Relaxed structures from a DFT study of interstitial O near the interface of SiO2 on Si(001) (model 2)

They can include metastable forms and reference structures, such as a clean host or a free molecule. Learned potentials proposed many of the starting structures, and made any amorphous part.

A periodic cell (H6O85Si167), relaxed in r2SCAN:
258
Lattice="12.1738 0 0 0 12.1738 0 0.0833 -0.0539 29.9199" pbc="T T T"
H 12.131 8.193 0.06
Si 9.071 6.96 0.206
Si 7.019 10.754 0.544
Si 4.112 5.253 0.687
O 7.855 7.943 0.665
Si 0.94 0.412 0.819
O 8.611 5.585 0.925
H 3.524 1.237 1.139
Si 10.056 3.012 1.076
O 3.872 6.809 1.062
Si 11.169 7.763 1.089
O 2.05 11.428 1.145
Si 4.91 1.766 1.231
Si 0.022 4.096 1.222
Si 10.911 11.649 1.254
Si 7.319 8.851 1.942
O 2.994 9.109 1.887
Si 6.15 0.061 2.217
Si 8.739 4.598 2.227
Si 1.137 2.339 2.299
Si 4.74 3.764 2.383
Si 3.547 7.66 2.417
Si 9.924 1.158 2.474
Si 12.059 6.073 2.459
Si 10.999 9.662 2.463
Si 2.519 10.572 2.457
Si 6.747 4.283 3.533
Si 5.595 8.01 3.507
Si 7.937 0.67 3.633
Si 9.038 9.198 3.619
Si 4.359 11.505 3.617
Si 2.958 3.011 3.684
Si 1.8 6.684 3.701
Si 10.279 5.467 3.817
Si 0.641 10.231 3.826
Si 11.649 1.82 3.871
Si 6.141 6.137 4.894
Si 3.686 1.173 4.975
Si 7.321 2.489 4.986
Si 2.4 4.849 5.049
Si 9.649 7.36 5.041
Si 4.949 9.724 5.017
Si 8.502 11.005 5.015
Si 0.056 12.116 5.125
Si 10.982 3.666 5.154
Si 1.23 8.44 5.165
Si 5.5 1.842 6.342
Si 4.302 5.491 6.301
Si 1.903 0.577 6.412
Si 9.124 3.046 6.422
Si 7.868 6.716 6.402
Si 11.511 7.899 6.43
Si 3.112 9.106 6.399
Si 6.716 10.372 6.403
Si 10.345 11.551 6.401
Si 0.626 4.283 6.482
Si 6.111 0.029 7.733
Si 4.899 3.672 7.707
Si 3.694 7.283 7.736
Si 9.754 1.207 7.757
Si 1.264 2.413 7.766
Si 8.516 4.887 7.76
Si 12.156 6.102 7.814
Si 7.295 8.545 7.765
Si 10.951 9.742 7.779
Si 2.498 10.938 7.767
Si 7.938 0.597 9.105
Si 11.599 1.795 9.114
Si 3.087 3.052 9.105
Si 6.703 4.262 9.116
Si 1.85 6.729 9.112
Si 5.478 7.93 9.122
Si 9.124 9.134 9.125
Si 0.637 10.357 9.105
Si 4.308 11.592 9.113
Si 10.334 5.476 9.151
Si 2.468 4.888 10.445
Si 0.038 -0.017 10.509
Si 3.686 1.224 10.488
Si 7.309 2.404 10.457
Si 10.961 3.616 10.46
Si 6.116 6.112 10.464
Si 9.746 7.331 10.489
Si 1.251 8.561 10.486
Si 4.889 9.775 10.474
Si 8.545 10.963 10.489
Si 9.134 2.975 11.809
Si 0.627 4.269 11.772
Si 4.296 5.498 11.81
Si 7.925 6.737 11.843
Si 11.576 7.973 11.831
Si 3.065 9.214 11.847
Si 6.711 10.376 11.832
Si 1.876 0.597 11.873
Si 5.509 1.806 11.858
Si 10.381 11.529 11.87
Si 1.264 2.474 13.144
Si 8.524 4.838 13.089
Si 12.178 6.111 13.092
Si 3.722 7.369 13.117
Si 9.722 1.157 13.215
Si 4.939 3.672 13.168
Si 7.373 8.607 13.207
Si 6.046 12.133 13.249
Si 11.005 9.744 13.312
Si 2.446 10.969 13.335
Si 10.323 5.479 14.405
Si 1.846 6.778 14.361
Si 11.606 1.824 14.458
Si 3.112 3.066 14.492
Si 6.771 4.28 14.537
Si 5.544 7.971 14.504
Si 7.878 0.504 14.587
Si 9.163 9.162 14.683
Si 4.277 11.519 14.739
Si 0.618 10.38 14.758
Si 11.162 3.734 15.709
Si 2.679 5.051 15.661
Si 7.339 2.404 15.832
Si 6.401 6.225 15.822
Si 9.457 7.123 15.854
Si 12.142 0.172 16.018
Si 3.633 1.289 15.952
Si 1.193 8.384 15.958
Si 4.876 9.587 16.102
Si 8.492 10.953 16.136
O 7.923 6.67 16.42
Si 0.777 4.578 16.903
O 10.185 3.514 17.036
Si 4.3 6.079 17.053
Si 11.538 7.314 17.114
Si 10.091 0.194 17.249
Si 5.516 1.978 17.177
Si 1.777 0.935 17.35
Si 3.237 8.252 17.285
Si 9.069 2.395 17.433
Si 6.757 9.962 17.533
O 0.054 5.905 17.585
O 5.311 3.341 18.044
H 2.162 11.98 18.235
O 5.997 0.862 18.251
Si 1.484 3.045 18.493
O 11.345 8.108 18.513
Si 4.295 4.416 18.7
O 8.571 2.785 18.942
O 3.007 8.569 18.887
O 2.916 3.626 19.049
Si 6.044 11.619 19.013
O 9.839 10.119 19.236
Si 7.298 8.387 19.328
O 8.832 7.78 19.378
Si 10.503 11.587 19.394
O 6.233 7.154 19.487
Si 10.227 8.596 19.548
O 4.567 11.356 19.639
O 0.473 2.997 19.759
O 12.078 11.578 19.842
O 4.927 4.931 20.099
O 7.12 11.739 20.215
Si 8.75 2.992 20.539
Si 2.934 8.34 20.491
H 7.132 9.21 20.549
O 9.697 0.085 20.63
Si 5.378 6.382 20.648
O 2.335 -0.002 20.792
O 10.314 2.927 20.907
O 1.429 7.936 20.917
O 4.04 7.246 20.969
O 10.94 8.596 20.986
Si 3.674 11.264 20.98
O 8.128 4.386 21.084
Si 0.754 12.065 21.15
Si 8.19 0.226 21.219
Si 11.889 2.757 21.158
O 3.268 9.728 21.235
O 7.951 1.822 21.326
O 0.155 1.292 21.677
Si 12.195 7.88 21.715
O 11.758 6.33 21.784
O 6.31 6.078 21.945
O 4.567 11.74 22.233
O 0.123 3.806 22.304
O 0.645 10.979 22.318
Si 7.242 4.816 22.382
H 8.071 11.777 22.534
O 6.357 3.544 22.851
Si 12.006 5.249 22.944
O 0.11 8.607 23.171
O 8.188 5.218 23.641
Si 12.208 10.181 23.565
O 1.134 5.752 23.738
Si 4.579 -0.003 23.786
O 4.902 1.57 23.818
O 10.692 10.716 23.792
O 10.776 5.289 23.976
Si 6.03 2.657 24.161
O 3.121 11.862 24.413
Si 9.407 4.779 24.621
O 5.707 11.389 24.628
O 9.541 3.165 24.728
O 7.308 1.868 24.79
O 8.195 10.585 24.804
O 0.942 10.452 24.886
O 5.581 6.314 24.997
O 6.28 8.859 24.955
Si 9.709 11.075 25.029
O 3.207 5.193 25.071
O 9.623 0.521 25.204
O 5.435 3.689 25.245
Si 1.62 5.383 25.216
Si 8.804 1.907 25.422
Si 6.703 10.366 25.359
Si 2.366 10.941 25.497
O 0.935 3.961 25.634
Si 4.707 5.078 25.576
Si 6.031 7.581 25.896
O 3.298 9.68 25.895
O 9.216 5.444 26.09
O 1.245 6.611 26.208
O 10.313 10.189 26.236
O 2.89 2.421 26.555
O 7.384 7.242 26.711
O 0.429 1.54 26.835
Si 1.361 2.891 26.782
O 2.132 11.736 26.882
O 8.732 2.211 27.008
O 4.857 7.902 26.961
O 6.641 10.521 26.989
H 3.611 2.637 27.156
O 4.696 5.186 27.191
Si 8.278 6.021 27.277
Si 3.72 8.983 27.305
O 12.005 8.494 27.511
Si 1.076 7.42 27.603
Si 11.12 9.868 27.587
Si 0.897 0.217 27.682
O 7.294 4.819 27.766
O 2.414 8.279 27.945
O 12.003 11.196 27.886
O 5.423 2.923 28.102
O 1.16 3.676 28.164
Si 5.766 4.514 28.185
O 5.487 0.293 28.271
O 4.393 10.053 28.334
Si 5.811 10.864 28.367
O 9.28 0.149 28.491
Si 8.862 1.715 28.526
O 9.15 6.598 28.52
O 0.91 6.266 28.745
O 9.988 9.78 28.769
Si 5.853 1.671 29.051
O 1.285 0.74 29.169
O 7.449 1.807 29.301
Si 1.318 4.779 29.311
O 9.864 2.651 29.384
Si 9.384 11.095 29.586
O 5.514 5.119 29.654
O 2.889 4.726 29.767

A periodic cell (H6O85Si167, charge -1, net moment 1 μB), relaxed in r2SCAN:
258
Lattice="12.1738 0 0 0 12.1738 0 0.0833 -0.0539 29.9199" pbc="T T T"
H 12.088 8.163 0.048
Si 9.046 6.941 0.216
Si 7.02 10.744 0.542
O 7.831 7.934 0.65
Si 4.082 5.231 0.664
Si 0.915 0.409 0.828
O 8.565 5.565 0.92
O 3.817 6.78 1.047
H 3.503 1.229 1.084
Si 10.046 3.009 1.092
Si 11.139 7.745 1.095
O 2.022 11.414 1.132
Si 4.889 1.751 1.211
Si 0.007 4.092 1.223
Si 10.894 11.641 1.26
Si 7.295 8.834 1.938
O 2.958 9.089 1.866
Si 6.122 0.045 2.211
Si 8.71 4.583 2.23
Si 1.113 2.328 2.305
Si 4.713 3.746 2.367
Si 3.511 7.64 2.406
Si 2.488 10.552 2.445
Si 9.894 1.148 2.476
Si 12.032 6.06 2.466
Si 10.967 9.649 2.461
Si 6.715 4.262 3.528
Si 5.562 7.989 3.491
Si 7.904 0.654 3.63
Si 9.005 9.178 3.616
Si 4.325 11.486 3.608
Si 2.938 2.991 3.682
Si 1.773 6.667 3.704
Si 10.244 5.452 3.816
Si 0.612 10.212 3.821
Si 11.617 1.807 3.874
Si 6.097 6.115 4.883
Si 3.652 1.149 4.971
Si 7.279 2.469 4.983
Si 2.366 4.826 5.047
Si 9.615 7.341 5.041
Si 4.909 9.697 5.002
Si 8.463 10.984 5.009
Si 0.02 12.096 5.122
Si 10.937 3.65 5.156
Si 1.19 8.419 5.164
Si 5.46 1.816 6.347
Si 4.263 5.468 6.304
Si 1.864 0.552 6.411
Si 9.079 3.023 6.424
Si 7.827 6.69 6.394
Si 11.472 7.874 6.436
Si 3.072 9.081 6.394
Si 6.673 10.345 6.393
Si 10.307 11.528 6.399
Si 0.587 4.258 6.482
Si 6.065 -0.007 7.731
Si 4.847 3.644 7.715
Si 3.644 7.257 7.739
Si 9.711 1.183 7.756
Si 1.219 2.384 7.767
Si 8.468 4.862 7.761
Si 12.114 6.076 7.815
Si 7.249 8.518 7.76
Si 10.907 9.718 7.775
Si 2.444 10.905 7.762
Si 7.894 0.559 9.098
Si 11.556 1.765 9.117
Si 3.033 3.021 9.116
Si 6.652 4.232 9.12
Si 10.289 5.445 9.149
Si 1.802 6.704 9.119
Si 5.429 7.904 9.12
Si 9.079 9.108 9.12
Si 0.585 10.324 9.107
Si 4.252 11.556 9.103
Si 7.258 2.361 10.447
Si 3.627 1.178 10.486
Si 10.917 3.587 10.465
Si 2.405 4.861 10.453
Si 6.053 6.083 10.466
Si 9.695 7.302 10.484
Si 1.183 8.526 10.5
Si 4.825 9.745 10.472
Si 8.504 10.934 10.492
Si 12.165 12.12 10.513
Si 5.454 1.757 11.845
Si 9.084 2.928 11.796
Si 0.571 4.243 11.799
Si 4.229 5.469 11.816
Si 7.872 6.711 11.832
Si 6.65 10.36 11.814
Si 1.824 0.542 11.886
Si 11.509 7.927 11.854
Si 2.998 9.178 11.854
Si 10.341 11.492 11.882
Si 1.222 2.427 13.141
Si 4.866 3.619 13.142
Si 8.451 4.789 13.055
Si 12.071 6.062 13.14
Si 3.61 7.326 13.132
Si 9.694 1.128 13.223
Si 7.281 8.586 13.177
Si 10.94 9.699 13.328
Si 6.01 12.105 13.261
Si 2.402 10.918 13.366
Si 10.206 5.392 14.436
Si 1.746 6.723 14.412
Si 11.578 1.811 14.474
Si 3.072 2.998 14.489
Si 6.691 4.228 14.489
Si 5.446 7.946 14.476
Si 7.846 0.505 14.6
Si 9.05 9.173 14.655
Si 0.564 10.321 14.791
Si 4.258 11.469 14.762
Si 2.535 4.942 15.666
Si 6.226 6.156 15.744
Si 9.203 7.08 15.733
Si 7.385 2.439 15.836
Si 10.953 3.629 15.814
Si 12.142 0.14 16.023
Si 3.67 1.255 15.969
Si 1.209 8.356 16.042
Si 4.893 9.543 16.136
Si 8.479 10.98 16.16
O 7.726 6.631 16.354
Si 0.66 4.426 16.965
Si 4.182 5.996 17.026
O 10.239 7.237 16.979
Si 10.093 0.278 17.247
Si 5.576 1.965 17.198
Si 9.332 2.594 17.184
Si 3.253 8.217 17.313
Si 1.812 0.842 17.356
Si 11.795 7.287 17.442
Si 6.793 9.919 17.565
O 0.2 5.807 17.751
O 5.329 3.295 18.108
O 6.074 0.819 18.236
H 2.184 11.858 18.21
Si 1.496 2.922 18.51
O 9.102 3.34 18.655
Si 4.277 4.375 18.7
O 11.643 7.963 18.901
O 2.995 8.507 18.922
Si 6.04 11.583 19.013
O 2.908 3.566 19.054
O 10.14 10.105 19.06
Si 7.389 8.382 19.401
Si 10.551 11.639 19.38
O 6.364 7.102 19.52
O 8.957 7.886 19.556
O 4.539 11.397 19.614
Si 10.395 8.639 19.666
O 0.495 2.88 19.789
O 12.107 11.749 19.877
O 4.894 4.949 20.084
Si 8.911 3.162 20.254
O 7.06 11.659 20.276
O 7.924 1.92 20.538
Si 2.978 8.337 20.534
Si 5.433 6.364 20.645
H 7.108 9.197 20.605
O 9.652 12.12 20.647
O 2.362 0.057 20.833
O 10.331 2.828 20.946
Si 8.144 0.399 21.038
O 8.267 4.458 20.99
O 4.142 7.291 20.994
Si 3.686 11.294 20.978
O 1.502 7.925 21.054
Si 11.916 2.745 21.2
O 11.014 8.801 21.15
O 3.288 9.757 21.222
Si 0.786 12.13 21.21
O 0.207 1.331 21.833
O 11.705 6.444 21.849
Si 0.071 7.967 21.816
O 6.339 5.978 21.941
O 0.118 3.898 22.248
O 4.59 11.742 22.234
Si 7.363 4.77 22.312
O 0.687 10.984 22.322
H 7.976 0.272 22.488
O 6.601 3.403 22.755
Si 12.014 5.313 22.947
O 0.199 8.651 23.291
O 8.268 5.212 23.587
Si 0.078 10.239 23.605
O 1.168 5.788 23.714
Si 4.618 0.02 23.778
O 4.972 1.588 23.774
O 10.73 10.764 23.796
O 10.833 5.294 24.033
Si 6.13 2.643 24.107
O 3.163 11.93 24.435
Si 9.441 4.78 24.624
O 5.729 11.404 24.629
O 9.567 3.166 24.731
O 7.347 1.843 24.832
O 8.22 10.638 24.77
O 6.333 8.881 24.946
O 0.964 10.574 24.924
O 3.25 5.203 25.004
O 5.611 6.357 24.953
Si 9.74 11.095 25.032
O 5.521 3.752 25.099
O 9.679 0.535 25.247
Si 1.666 5.395 25.185
Si 8.848 1.911 25.45
Si 6.741 10.391 25.351
Si 4.754 5.098 25.503
Si 2.408 11.011 25.523
O 0.983 3.967 25.589
Si 6.054 7.604 25.879
O 3.314 9.721 25.886
O 9.206 5.446 26.082
O 1.298 6.606 26.201
O 10.318 10.169 26.221
O 2.922 2.49 26.572
O 7.386 7.243 26.718
O 0.464 1.548 26.805
Si 1.375 2.913 26.766
O 4.861 7.915 26.923
O 2.193 11.781 26.925
O 8.772 2.236 27.026
O 6.682 10.531 26.98
O 4.731 5.169 27.118
H 3.618 2.646 27.22
Si 8.278 6.019 27.28
Si 3.736 9.003 27.287
O 12.028 8.496 27.488
Si 1.101 7.424 27.59
Si 11.139 9.869 27.571
Si 0.912 0.236 27.682
O 7.299 4.813 27.765
O 12.026 11.202 27.839
O 2.433 8.295 27.927
O 5.426 2.918 28.078
O 1.096 3.7 28.132
O 5.515 0.296 28.246
Si 5.764 4.51 28.159
O 4.424 10.058 28.316
Si 5.843 10.869 28.36
O 9.271 0.145 28.486
Si 8.873 1.716 28.539
O 9.15 6.586 28.523
O 0.923 6.279 28.736
O 10.011 9.786 28.755
Si 5.859 1.672 29.041
O 1.249 0.761 29.177
O 7.453 1.826 29.296
Si 1.295 4.779 29.3
O 9.881 2.639 29.395
O 5.477 5.125 29.615
Si 9.386 11.089 29.582
O 2.874 4.692 29.723

A periodic cell (H6O85Si167), relaxed in r2SCAN:
258
Lattice="12.1738 0 0 0 12.1738 0 0.0833 -0.0539 29.9199" pbc="T T T"
H 12.11 8.184 0.059
Si 9.058 6.953 0.204
Si 7.023 10.749 0.537
Si 4.082 5.237 0.665
O 7.838 7.938 0.651
Si 0.915 0.413 0.824
O 8.586 5.58 0.923
H 3.504 1.23 1.108
Si 10.041 3.011 1.088
O 3.813 6.786 1.05
Si 11.148 7.759 1.091
O 2.023 11.422 1.138
Si 4.89 1.756 1.216
Si 0.003 4.097 1.225
Si 10.893 11.648 1.263
Si 7.297 8.841 1.93
O 2.955 9.096 1.879
Si 6.126 0.051 2.207
Si 8.711 4.594 2.225
Si 1.11 2.336 2.303
Si 4.713 3.754 2.369
Si 3.508 7.645 2.406
Si 2.488 10.562 2.449
Si 9.895 1.154 2.478
Si 12.03 6.07 2.463
Si 10.97 9.657 2.464
Si 6.715 4.276 3.528
Si 5.56 7.999 3.489
Si 7.902 0.666 3.63
Si 9.006 9.19 3.614
Si 4.328 11.495 3.606
Si 2.933 3.006 3.679
Si 1.767 6.677 3.704
Si 10.245 5.461 3.817
Si 0.61 10.226 3.825
Si 11.619 1.815 3.874
Si 6.101 6.131 4.886
Si 3.65 1.161 4.969
Si 7.281 2.482 4.984
Si 2.362 4.839 5.048
Si 9.609 7.353 5.038
Si 4.908 9.71 5.003
Si 8.461 10.998 5.008
Si 0.017 12.108 5.126
Si 10.942 3.658 5.153
Si 1.189 8.432 5.163
Si 5.457 1.833 6.341
Si 4.261 5.486 6.298
Si 1.864 0.566 6.41
Si 9.082 3.037 6.421
Si 7.826 6.709 6.397
Si 11.467 7.894 6.427
Si 3.07 9.097 6.392
Si 6.672 10.361 6.39
Si 10.299 11.547 6.397
Si 0.585 4.273 6.481
Si 6.064 0.011 7.724
Si 4.848 3.666 7.702
Si 3.645 7.278 7.733
Si 9.704 1.199 7.762
Si 1.215 2.399 7.765
Si 8.47 4.877 7.755
Si 12.107 6.094 7.808
Si 7.249 8.539 7.759
Si 10.897 9.737 7.772
Si 2.448 10.921 7.763
Si 7.881 0.581 9.105
Si 11.55 1.783 9.12
Si 3.031 3.05 9.1
Si 6.656 4.249 9.108
Si 10.285 5.469 9.147
Si 1.796 6.727 9.107
Si 5.431 7.925 9.114
Si 9.072 9.133 9.124
Si 0.577 10.35 9.1
Si 4.259 11.575 9.102
Si 2.397 4.886 10.442
Si 6.065 6.103 10.447
Si 3.629 1.21 10.464
Si 7.237 2.385 10.451
Si 10.909 3.61 10.46
Si 9.688 7.325 10.481
Si 1.175 8.553 10.482
Si 4.846 9.765 10.473
Si 8.5 10.957 10.502
Si 12.157 12.139 10.519
Si 9.071 2.946 11.785
Si 0.56 4.28 11.791
Si 4.241 5.487 11.782
Si 7.866 6.73 11.829
Si 11.501 7.959 11.844
Si 2.996 9.216 11.816
Si 6.666 10.368 11.844
Si 1.831 0.599 11.86
Si 5.428 1.786 11.854
Si 10.335 11.51 11.902
Si 8.421 4.798 13.041
Si 1.213 2.472 13.136
Si 12.053 6.099 13.133
Si 3.63 7.357 13.059
Si 9.688 1.164 13.226
Si 4.819 3.65 13.151
Si 7.321 8.591 13.214
Si 2.431 10.978 13.31
Si 6.011 12.135 13.262
Si 10.948 9.713 13.352
Si 1.775 6.777 14.329
Si 10.173 5.401 14.414
Si 5.426 7.978 14.436
Si 11.572 1.869 14.468
Si 3.011 3.088 14.527
Si 6.664 4.216 14.477
Si 7.848 0.521 14.602
Si 9.097 9.132 14.743
Si 0.618 10.409 14.728
Si 4.25 11.518 14.754
Si 2.408 5.044 15.718
Si 6.12 6.149 15.683
Si 10.925 3.669 15.822
Si 9.125 6.987 15.805
Si 7.371 2.439 15.862
Si 1.347 8.47 15.909
Si 12.147 0.188 15.983
Si 3.636 1.313 15.954
Si 4.911 9.581 16.11
Si 8.487 10.982 16.15
O 7.592 6.632 16.302
O 12.198 7.967 16.746
Si 4.131 6.048 17.011
Si 0.465 4.707 17.062
Si 10.12 0.229 17.227
Si 5.534 1.987 17.201
Si 9.341 2.564 17.196
O 9.964 6.763 17.182
Si 1.745 1.029 17.323
Si 3.289 8.282 17.312
Si 11.533 6.765 17.606
Si 6.784 9.96 17.551
O 5.268 3.337 18.068
H 2.099 -0.028 18.303
O 5.992 0.857 18.272
Si 1.39 3.119 18.499
O 9.154 3.293 18.676
Si 4.245 4.432 18.676
O 10.575 9.853 18.833
O 2.99 8.536 18.92
O 2.839 3.686 19.008
Si 5.982 11.595 19.005
O 11.41 7.283 19.137
Si 10.651 11.426 19.272
Si 7.303 8.432 19.424
O 6.367 7.082 19.487
O 4.487 11.351 19.591
O 8.877 8.052 19.668
Si 10.439 8.475 19.676
O 0.483 2.917 19.821
O 12.134 11.752 19.87
O 4.878 4.953 20.068
Si 8.942 3.075 20.269
O 6.968 11.626 20.29
O 8.044 1.763 20.503
Si 2.991 8.333 20.535
O 9.595 11.742 20.47
Si 5.447 6.355 20.63
H 6.877 9.214 20.603
O 2.37 0.054 20.853
Si 8.199 0.225 20.976
O 10.347 2.783 21
O 8.243 4.354 20.976
O 4.171 7.302 20.979
O 1.525 7.876 21.042
Si 3.68 11.278 20.987
O 11.087 8.795 21.121
Si 11.932 2.739 21.242
O 3.27 9.746 21.25
Si 0.795 12.119 21.215
O 0.229 1.32 21.846
Si 0.105 7.94 21.827
O 6.364 5.948 21.911
O 11.709 6.431 21.891
O 4.603 11.732 22.226
O 0.128 3.885 22.295
Si 7.361 4.721 22.297
O 0.68 10.973 22.322
H 8.129 0.104 22.433
O 6.576 3.371 22.748
Si 12.021 5.304 22.988
O 0.23 8.638 23.294
O 8.279 5.165 23.561
Si 0.082 10.225 23.607
O 1.179 5.787 23.741
Si 4.617 0.001 23.775
O 4.957 1.572 23.793
O 10.729 10.735 23.8
Si 6.127 2.618 24.11
O 10.838 5.283 24.069
O 3.162 11.899 24.425
Si 9.438 4.757 24.625
O 5.731 11.39 24.628
O 9.574 3.145 24.743
O 7.353 1.813 24.814
O 8.223 10.62 24.779
O 0.958 10.566 24.931
O 3.265 5.171 25.011
O 5.619 6.344 24.956
O 6.329 8.87 24.957
Si 9.743 11.075 25.036
O 5.548 3.736 25.113
Si 1.686 5.383 25.204
O 9.684 0.515 25.255
Si 8.847 1.889 25.447
Si 6.742 10.38 25.353
Si 4.771 5.08 25.507
Si 2.406 10.996 25.523
O 0.991 3.961 25.607
Si 6.05 7.593 25.886
O 3.306 9.704 25.898
O 9.181 5.433 26.076
O 1.331 6.595 26.224
O 10.321 10.156 26.232
O 2.921 2.464 26.598
O 7.377 7.237 26.737
O 0.461 1.54 26.811
Si 1.377 2.901 26.778
O 4.854 7.899 26.93
O 2.196 11.773 26.923
O 8.749 2.219 27.025
O 6.682 10.53 26.984
O 4.745 5.16 27.123
H 3.622 2.656 27.23
Si 8.277 6.014 27.284
Si 3.734 8.99 27.296
O 12.033 8.484 27.497
Si 1.109 7.418 27.603
Si 11.146 9.859 27.576
Si 0.916 0.226 27.68
O 7.311 4.807 27.795
O 12.033 11.191 27.852
O 2.435 8.291 27.955
O 5.434 2.916 28.091
O 1.096 3.688 28.147
Si 5.773 4.508 28.169
O 5.503 0.29 28.259
O 4.427 10.046 28.325
Si 5.838 10.864 28.357
O 9.285 0.144 28.49
Si 8.868 1.71 28.538
O 9.162 6.59 28.518
O 0.919 6.274 28.753
O 10.02 9.78 28.767
Si 5.858 1.666 29.046
O 1.253 0.758 29.177
O 7.452 1.801 29.309
Si 1.294 4.775 29.304
O 9.867 2.645 29.397
O 5.477 5.127 29.624
Si 9.394 11.086 29.58
O 2.871 4.688 29.738
